First-principles data

compound; symmetry; system; theory; remark; result
free-standing wurtzite (P6_3mc) GaN(0001) slab with 3 cation layers; -; bare, faces named by its polarization as cut; r2SCAN+rVV10; "not checked against measurements; the film left that phase as it relaxed, and what it became depends on the search"; "effective coordination number in cation layer 1 (counted from the polarization's positive face) 3.0; effective coordination number in cation layer 2 (counted from the polarization's positive face) 3.0; effective coordination number in cation layer 3 (counted from the polarization's positive face) 3.0"
a-InGaZnO4 obtained at a quenching rate of 3 K ps⁻¹; -; "O atom (of a hydroxyl; neighbours Zn at 1.97 Å (which has 4 O), Zn at 2.05 Å (4 O), In at 2.23 Å (6 O); H at 0.988 Å; 0.99 Å from the defect) at interstitial H (charge +1; as a hydroxyl; nearest metals In at 2.3 Å, Zn at 2.4 Å, Zn at 2.4 Å, Ga at 2.7 Å and In at 2.8 Å)"; LAK with a full core hole on r2SCAN geometries; "such values missed their lab check; a learned potential made the glass; includes a lasting rearrangement of the glass"; "shift of the onset of the O K-edge absorption (relative to the same atom without the defect) 2.27 eV; shift of the centroid of the O K-edge absorption (relative to the same atom without the defect) 0.95 eV"
H2S adsorbed on bare WC(0001), ending in W; -; coverage 1.14 per nm², intact; rev-vdW-DF2; at best metastable, as a reacted form is lower in r2SCAN+rVV10; shortest bond from adsorbate S to surface W 2.46 Å
monoclinic HfO2; P21/c; P on O's site, on the O site with 3 Hf neighbours at a mean 2.08 Å, net spin 1 μB at charge +6 and 0 μB at charge +5, in a metastable form at charge +5; DD-r2SCAN; "it has rearranged away from the named sites; one charge is never the lowest (negative U); an unsure charge correction"; "mass-weighted displacement ΔQ between the charge states (+6/+5) 6.29 amu^½ Å; largest displacement of an atom between the charge states (+6/+5) 0.65 Å"
CHCC* → CHC* + C* on Ir(211); -; -; rev-vdW-DF2; this method missed its lab check; activation barrier from the adsorbed reactant 1.08 eV
the reaction SiH2F2* → SiH2F* + F* on W(110); -; -; RPBE//rev-vdW-DF2; it probably has a faster way to split; "activation barrier from the adsorbed reactant 0.50 eV; energy of the transition state relative to the gas-phase reactant -1.20 eV"
wurtzite AlN alloyed with B at 2.08% of the cation sites; -; fully relaxed, single Al47BN48 SQS; DFT-HSE06; the same calculation in r2SCAN+rVV10 missed its lab check; electromechanical coupling kt² 6.8 %
tetragonal LaPd2Si2; I4/mmm; -; DFT-HSE06; not checked against measurements; "product ρλ of resistivity and mean free path (constant mean free path, along a) 15.6 ×10⁻¹⁶ Ω m²; product ρλ of resistivity and mean free path (constant mean free path, along c) 8.55 ×10⁻¹⁶ Ω m²; product ρλ of resistivity and mean free path (constant mean free path, averaged over directions) 12.3 ×10⁻¹⁶ Ω m²"
c-boron phosphide; -; tantalum on the boron site, charge state +2, Ta relaxed off-center; DFT-PBEsol; from a small supercell, whose images affect the defect strongly; "on-site force constant of Ta (softest direction) 10.3 eV/Å²; on-site force constant of Ta (intermediate direction) 31.8 eV/Å²; on-site force constant of Ta (stiffest direction) 31.8 eV/Å²"
non-crystalline In-Ga oxide of metal composition In:Ga = 1:2; -; "In atom (bonded to 5 O; 3.93 Å from the defect) at an O vacancy (charge +2; the missing O was bonded to 1 In and 2 Ga; nearest metals Ga at 2.1 Å, In at 2.1 Å, Ga at 2.2 Å, Ga at 2.6 Å and Ga at 3.4 Å)"; DFT-r2SCAN; "not checked against measurements; a learned potential made the glass; includes a lasting rearrangement of the glass; without the cell's charged background, about 0.2 eV higher per unit of positive charge; with the core hole its sign may differ"; "initial-state In 1s binding-energy shift (relative to its element's mean in the defect-free film) 0.50 eV; initial-state In 1s binding-energy shift (relative to the same atom without the defect) 0.17 eV"
non-crystalline In-Ga oxide of metal composition In:Ga = 3:1; -; "In atom (neighbours O at 2.07, 2.10, 2.11, 2.19 and 2.23 Å; nearest metal In at 3.22 Å; 2.44 Å from the defect) at interstitial H (charge +1; as a hydroxyl; nearest metals In at 2.4 Å, Ga at 2.6 Å, In at 2.7 Å, In at 2.9 Å and Ga at 3.2 Å)"; r2SCAN ΔSCF; "not checked against measurements; a learned potential made the glass; without the cell's charged background, about 0.2 eV higher per unit of positive charge"; core-level In 3d binding-energy shift (relative to its element's mean in the defect-free film) 0.68 eV
am-SiO2 with a surface F concentration of 4.1 at./nm²; -; "O atom (in Cl3MoO; bonded to Mo) of reacted MoOCl4 (split into Cl3MoO (on O) and Cl (on Si)), surface coverage 0.69 nm⁻²"; PBEsol ΔSCF on r2SCAN+rVV10 geometries; "not checked against measurements; one small patch, and a learned potential made the glass; the surface is metastable, as it has a lower form; other products may be lower"; core-level O 1s binding-energy shift (relative to O bonded to Mo in gaseous MoOCl4) -0.74 eV
aqueous-phase deprotonation reaction C6H10N3O2⁺ → C6H9N3O2 + H⁺; -; ligand, in any protonation state: L-histidinate; DLPNO-CCSD(T)/CBS//B3LYP-D4 plus ωB97M-V/SMD solvation with no outer waters and a literature proton hydration energy; "the same calculation in ωB97M-V/SMD missed its lab check; the method's mean absolute error on like measurements is 3.2 log units"; pKa at 25 °C 5.4
reaction Al(C2H5)(Cp)* → Al(Cp)* + C2H5* on Al-terminated γ-TiAl(110); -; -; rev-vdW-DF2; this method puts whole depositions too far uphill; reaction energy (each species adsorbed separately) -0.01 eV
gas-phase electron-impact dissociative ionization e + Lu(OH)2 → Lu(OH)⁺ + OH + 2e; -; -; CCSD(T)//ωB97X-D3(BJ); not checked against measurements; thermochemical threshold energy at 0 K 11.09 eV
splitting of surface-bound AlH into adsorbed aluminum and hydrogen atoms on Cu(111); -; -; harmonic transition-state theory on optB88-vdW//rev-vdW-DF2; the same calculation in rev-vdW-DF2 missed its lab check on barriers; "log10 of the forward rate constant in s⁻¹ (200 °C) 6.9; log10 of the forward rate constant in s⁻¹ (300 °C) 8.0; log10 of the forward rate constant in s⁻¹ (400 °C) 8.7; log10 of the backward rate constant in s⁻¹ (300 °C, per site at unit coverages) 10.8"
H/Si(001)-(2×1) (fully covered apart from the reacting sites); -; "band of the Ge-B stretch of BH2 bonded to Ge and Si (mixed with the bend of SiH bonded to B and two Si; one mode per cell) at the reacting site after the step BH3(g) → BH2* + H* (at the two atoms of one dimer (bare Si and bare Ge)), lateral cell size 2.4 nm²"; DFT-PBEsol; the product may have lower forms; mean length of the stretching bonds 1.985 Å
tetragonal TlCu2Te2; I4/mmm; r2SCAN-optimized geometry; LAK; -; "ballistic conductance per area (across the (001) plane) 0.113 ×10¹⁵ S/m²; ballistic conductance per area (across the (100) plane) 0.345 ×10¹⁵ S/m²; ballistic conductance per area (across the (110) plane) 0.359 ×10¹⁵ S/m²; ballistic conductance per area (across the (101) plane) 0.335 ×10¹⁵ S/m²; ballistic conductance per area (across the (111) plane) 0.355 ×10¹⁵ S/m²"
H interstitial in amorphous In-Ga-Zn-O (In:Ga:Zn = 1:2:1); -; independent structural model 3 with 171 atoms; HSE06 (relaxed in HSE06) + transition-state theory with r2SCAN prefactors; "a learned potential made the glass; the activation energy is too high, to judge by measurements"; "log10 of the defect's diffusivity in cm²/s (charge +1, at 100 °C) -18.2; log10 of the defect's diffusivity in cm²/s (charge +1, at 200 °C) -14.5; log10 of the defect's diffusivity in cm²/s (charge +1, at 300 °C) -12.2; log10 of the defect's diffusivity in cm²/s (charge +1, at 400 °C) -10.5"
non-crystalline Ga-Zn oxide of metal composition Ga:Zn = 5:1; -; Ga atom (bonded to 5 O at 1.85 to 2.13 Å), quenched, defect-free, sample ID 1; LAK on r2SCAN geometries; "such values missed their lab check; a learned potential made the glass"; quadrupole coupling C_Q of ⁷¹Ga 12.9 MHz
reaction Pt(MeCp)(CH3)3* → Pt(CH3)3* + (MeCp)* on Pt(111); -; -; optB88-vdW//rev-vdW-DF2; this method puts whole depositions too far uphill; reaction energy (each species adsorbed separately) -2.19 eV
gas-phase reaction SnH2(NMe2)2 → SnH(NMe2)2 + H; -; -; ωB97M(2)//PBE0-D3(BJ); -; bond dissociation enthalpy at 298 K 296.5 kJ/mol
amorphous Si3N4 with areal densities of 4.3 × 10¹⁴ NH2/cm² and 4.3 × 10¹⁴ NH/cm²; -; "N atom (bonded to 2 H and N; donating an H bond to N) of intact adsorbed N2H4, surface coverage 0.86 nm⁻²"; HSE06 ΔSCF on r2SCAN+rVV10 geometries; "its lab check passed, but had no case like this; one small patch, and a learned potential made the glass; the surface is metastable, as it has a lower form"; "core-level N 1s binding energy (from the vacuum level of the adsorbate-free surface, calibrated to one measured line) 404.56 eV; core-level N 1s binding-energy shift (relative to the substrate's own line) 3.48 eV"
bare ruthenium(0001); -; "reaction PhPO3H2 → C6H6O3P* + H* (by C-H scission; PhPO3H2 = phenylphosphonic acid), lateral cell area: 1.01 nm²"; r2SCAN+rVV10; this method missed its lab check on barriers; "activation barrier (from the adsorbed state) 0.82 eV; transition-state energy (relative to the separated reactants) -3.03 eV"
GaAs(110), with one OH on each top Ga and one H on each top As; -; etch step *AsH + HF(g) → F (on 1 Ga) + *AsH-H (HF splitting its H-F bond), lateral cell area of 1.35 nm²; r2SCAN+rVV10; the surface is metastable, as it has a lower form; length of the new As-H bond in the product 1.50 Å
thermal ALD of molybdenum on Mo(110) with Mo(CH2CHCH2)4 as the precursor, followed by O2 and then CH3OH; -; doses: 10 Pa for 2 s then 100 Pa for 10 s then 100 Pa for 10 s, with 5 s purges; a mean-field microkinetic model on optB88-vdW//rev-vdW-DF2 (worse than guessing on published processes); "this model missed its lab check; the precursor already loosens a ligand as it lands; the model has no sink for the precursor's carbon, so any that stays limits growth; saturation is unsure, as dense layers rebuild the surface"; lowest temperature of the ALD window (scanned from 50 to 400 °C) 225 °C
polar orthorhombic (Pca21) HfO2 with Ga on 12.5% of the cation sites and Nb on 12.5% of the cation sites; -; stress-free, one quasi-random Hf24Ga4Nb4O64 cell; r2SCAN+rVV10; -; "effective coordination number of O 3.2; mean bond length of O 2.090 Å"
hydroxylated wurtzite ZnO(0001) (5.6 bridging OH/nm²); -; band of the O-H stretch of OH bonded to three Zn (one mode per cell) at the reacting site after the step O-H* + MoO2Cl2 → O-MoO2Cl* + HCl, lateral cell size 1.1 nm²; rev-vdW-DF2; "the slab has an unscreened polarization field; the product may have lower forms"; mean length of the stretching bonds 0.973 Å
product complex of the gas-phase ligand exchange Co(acac)2 + AlH3 → CoH(acac) + AlH2(acac); -; "quartet; acac: acetylacetonate"; ωB97X-D3(BJ); -; "Co-O distance (bond that the reaction breaks) 3.05 Å; Co-O Mayer bond order (bond that the reaction breaks) 0.00; Al-H distance (bond that the reaction breaks) 3.80 Å; Al-H Mayer bond order (bond that the reaction breaks) 0.00; Co-H distance (bond that the reaction forms) 1.59 Å; Co-H Mayer bond order (bond that the reaction forms) 0.98"
wet-etch step in which HF and H3O⁺ in water jointly break the B-N bond of the SiBN cluster model B(OH)2-NHSiH3; -; microsolvated by 3 additional H2O, c(preassociated etchant) = 1 mol/L, associative path; DLPNO-CCSD(T)/CBS//B3LYP-D4 plus ωB97M-V/SMD solvation; this method missed its lab check; "Gibbs energy barrier at 25 °C (largest rise from the reactants or any minimum reached first) 38.2 kJ/mol; log10 of the Eyring rate per bond in s⁻¹ (25 °C, 1 mol/L of preassociated etchant) 6.1"
O interstitial in a stack of monoclinic ZrO2(010) between two TiN(001) electrodes; -; in the electrode, 4.1 Å from interface 1, 9.2×10¹³ cm⁻²; DFT-HSE06; "one site in one model; the defect moves or rebonds away from this site; only metastable here"; Bader charge of the O atom -1.47 e
H2 on Ni-terminated δ-Ni2Si(100), axes b < a < c; -; -; RPBE//rev-vdW-DF2; the same calculation in rev-vdW-DF2 missed its lab check on binding energies; "harmonic free energy of adsorption at 10 Pa (200 °C) 0.61 eV; harmonic free energy of adsorption at 10 Pa (300 °C) 0.80 eV; harmonic free energy of adsorption at 10 Pa (400 °C) 0.99 eV"